compound & symmetry & system & functional & remark & result & observed \\
\hline
Sc3NaS4 & #166 & - & r2SCAN & - & density 3.15 g/cm³; energy above competing phases 7 meV/atom; cohesive energy 5.19 eV/atom; states at Fermi level 0.41 per eV per atom & - \\
ZnSnSbP & Cc & - & HSE06 & - & computed least direct gap 0.88 eV; computed band gap with spin-orbit coupling 0.80 eV; density 5.21 g/cm³; energy above competing phases 28 meV/atom & - \\
Cd$_5$TeS$_4$ & I-4m2 & - & HSE06 & - & computed band gap 1.32 eV & CdS0.8Te0.2 (alloy): optical gap 2.0 eV (film, direct allowed transition, Tauc plot) \\
dolomite-type BaTi(BO$_3$)$_2$ & - & - & DD-r2SCANH with spin-orbit coupling & - & computed band gap 5.43 eV & - \\
wurtsalt ZnZrN$_2$ & P3m1 & - & r2SCAN+rVV10 & - & bulk modulus 197 GPa & - \\
LaNb$_2$Ge$_2$ & I4/mmm & (001) facet & r2SCAN & on (001), next to Ge, La and Nb & energy of N2's fragments side by side in r2SCAN -1.84 eV & - \\
YRuAl & Pnma & (112) facet & r2SCAN+rVV10 & - & work function 3.80 eV & - \\
SrThN$_2$ & R-3m & - & HSE06 with spin-orbit coupling where it matters, at 300 K & - & density-of-states mass of the electrons in HSE06 1.05 mₑ & - \\
Ca$_3$Mg$_7$Pt$_4$ & C2/m & $\mathrm{Vac_{Mg}}^{0}$, at the Mg-rich extreme & r2SCAN & - & formation energy 1.16 eV & - \\
GeAs2Te4 & R-3m & - & HSE06 & - & computed least direct gap 0.68 eV; computed band gap with spin-orbit coupling 0.26 eV & - \\
DyNb$_2$Ga$_4$ & I4/mmm & - & r2SCAN & 4f moments left out & net magnetic moment 0.00 μB per atom & - \\
Na6PdSi2 & R-3m & (10-11) surface & r2SCAN & - & work function 2.48 eV & - \\
RhAu8 & I4/mmm & (301) surface & r2SCAN+rVV10 & - & surface energy 1.32 J/m² & - \\
YInSe$_3$ & Cmc2$_1$ & - & HSE06 & - & computed least direct gap 2.19 eV & - \\
AgNbO3 & Cmcm & - & r2SCAN+rVV10 & - & formation energy -2.11 eV per atom & - \\
KCu$_4$(PO$_4$)$_3$ & P-1 & - & r2SCAN & - & bulk modulus 81 GPa & - \\